DFT results

crystal & symmetry & system & method & remark & result \\
\hline
HfRhPtPd & Pmmm & - & r²SCAN & - & density of states within about 0.2 eV of the Fermi level 0.729 states/eV per atom; mean Fermi velocity 3.439 10⁵ m/s; Drude plasma energy (mean over directions) 4.367 eV; resistivity times mean free path, ρλ (mean over directions) 10.78 10⁻¹⁶ Ω m² \\
MgAu$_3$B & Amm2 & - & r²SCAN & - & density of states within about 0.2 eV of the Fermi level 0.322 states/eV per atom; Drude plasma energy (mean over directions) 6.380 eV; resistivity times mean free path, ρλ (mean over directions) 11.87 10⁻¹⁶ Ω m² \\
Ti$_2$CAs & P6$_3$/mmc & - & rev-vdW-DF2 & - & density of states within about 0.2 eV of the Fermi level 0.610 states/eV per atom \\
Cu$_2$Zn$_3$ & R-3m & - & PBEsol & - & density of states within about 0.2 eV of the Fermi level 0.206 states/eV per atom \\
Hf5In & P4/mmm & - & PBEsol & - & density of states within about 0.2 eV of the Fermi level 1.184 states/eV per atom; Drude plasma energy (mean over directions) 3.739 eV; Drude plasma energy (in the basal plane) 4.276 eV; Drude plasma energy (along c) 2.317 eV; resistivity times mean free path, ρλ (mean over directions) 11.50 10⁻¹⁶ Ω m²; resistivity times mean free path, ρλ (in the basal plane) 8.767 10⁻¹⁶ Ω m² \\
CaCu$_4$As$_2$ & R-3m & applied [0001]–[1-100] shear of +2.25% & r2SCAN+SOC & - & density of states within about 0.2 eV of the Fermi level 0.187 states/eV per atom; energy relative to the unstrained cell 0.495 meV/atom; shear stress 0.457 GPa \\
YPd3P & I4mm & - & HSEsol+SOC & - & density of states within about 0.2 eV of the Fermi level 0.449 states/eV per atom \\
SrPd$_2$Si$_2$ & I4/mmm & - & HSE03 & - & density of states within about 0.2 eV of the Fermi level 0.478 states/eV per atom \\
MnOsAl & P4/nmm & - & HSE06 & - & density of states within about 0.2 eV of the Fermi level 0.469 states/eV per atom \\
Ag$_2$CuSbTe$_4$ & I-42m & - & rMS-RPBEl & - & density of states within about 0.2 eV of the Fermi level 0.394 states/eV per atom \\
B19 TiAu & Pmma & - & r²SCAN & doubtful: the average over energy may be far from the value at the Fermi level itself, and can even change the other way & density of states within about 0.2 eV of the Fermi level 0.739 states/eV per atom \\
Sn3S5Te & P3m1 & on the lattice of Zr3S5Te & vdW-DF3-opt1 & - & density of states within about 0.2 eV of the Fermi level 0.253 states/eV per atom \\